Calculated properties

When the reaction O-H* + HfCl4 → O-HfCl3* + HCl at a full inhibitor layer of phenylphosphonic acid (bound by PhPO3H2 + OH* → PC6H5O3* + H* + H2O; 3.3 per nm²) on amorphous HfO2 with 6.7 OH per nm² (1.19 nm² cell, gas at 10 Pa) is calculated with transition-state theory on ωB97M-V//r2SCAN+rVV10 (remark: not checked against measurements; an unconfirmed saddle; one patch of a glass that a learned potential made; with estimated vibrations), the Arrhenius activation energy of the surface reaction starting from the adsorbed state at 250 °C is 1.20 eV, the log10 of the first-order rate constant for reaction of the adsorbed species, in s⁻¹, at 250 °C is 1.6, the decadic logarithm of the reverse reaction rate constant, k in s⁻¹, at 250 °C is 4.3 and the log10 of the reactive uptake coefficient at 250 °C is -3.8.